Calculated properties

With r²SCAN+rVV10, we obtain for the band of the Mo-O stretch of O bonded to Mo and Si (mixed with the Si-O stretch of O bonded to Mo and Si; one mode per cell) at the reacting site after the step O-MoCl4* + SiH4 → O-MoHCl3* + SiH3Cl (earlier: MoCl5 binds at O-H and loses Cl as HCl) on OH-terminated α-cristobalite SiO2(101) with 4.9 single Si-OH groups per nm² (1.6 nm² cell) (remark: such values missed their lab check in r2SCAN+rVV10; noisy force constants; the product may have lower forms) a harmonic vibrational frequency of 1020 cm⁻¹ and a harmonic wavenumber ν̃ of the deuterated analogue (D instead of H) of 1015 cm⁻¹.